{"formula": "Al2Ge4La2Sr", "sg": "Cm", "xc": "vdW-DF-cx", "remark": "doubtful: it includes the strain energy of another functional's geometry", "alloy formation enthalpy from the C2/m parent compounds Sr3Al2Ge4 and La3Al2Ge4 [meV per atom]": 27.80}